DFT results

We ran r2SCAN meta-GGA on Si on Zr's site next to Ta on Zr's site in monoclinic ZrO2 (P21/c) (charge +1) and found that its Bader charge of O (one atom 3.1 Å from the defect's centre) is -1.26 e, its Bader charge of O (one atom 3.4 Å from the defect's centre) is -1.30 e, its Bader charge of O (one atom 3.6 Å from the defect's centre) is -1.48 e, its Bader charge of O (one atom 3.7 Å from the defect's centre) is -1.28 e, its Bader charge of O (one atom 3.8 Å from the defect's centre) is -1.26 e and its Bader charge of Zr (one atom 4.0 Å from the defect's centre) is 2.67 e.
When SiHI2 adsorbed on Si-terminated TaSi2(10-12) precovered with 3.9 N(CH3)2 per nm² (1.53 nm² cell) is calculated with r2SCAN+rVV10//rev-vdW-DF2 (remark: the same calculation in rev-vdW-DF2 missed its lab check on clean surfaces; the layer rearranges into a higher form than its reference, and a lower one may exist), the formation energy (against HI(g), SiH4(g) and H2(g)) is -1.50 eV.
When BP (F-43m) with Si on 6.25% of the P sites (2.7×10²¹ cm⁻³) (periodic array of neutral dopants, at the undoped r2SCAN lattice, no spin-orbit coupling) is calculated with HSE06 on r2SCAN geometries (remark: this method missed its lab check), the optical effective mass (undoped host with as many holes in rigid bands) is 0.442 m_e and the unscreened plasma energy (undoped host with as many holes in rigid bands) is 2.89 eV.
We ran HSE06-D3(BJ)//r2SCAN+rVV10 on the reaction AsH2C(CH3)3(g) → AsHC(CH3)3* + H* (dissociative adsorption; AsHC(CH3)3 goes to the In atom and H to the Sb atom) at two bonded surface atoms (bare In and bare Sb) on clean (110) face of InSb (1.80 nm² cell) (remark: not checked against measurements) and found that its adsorption energy before reaction (negative if bound) is -1.15 eV and its reaction energy (from the separated reactants to the product) is -0.80 eV.